Simulation summary

## hexagonal Na$_{3}$LiC$_{2}$O$_{6}$ [P-6m2, No. 187]
HSE06 results
remark: doubtful: the cell and its end members may not have kept one structure
Na$_{2}$CO$_{3}$–Li$_{2}$CO$_{3}$ mixing energy (P63/mmc endmembers as reference): 38.02 meV/atom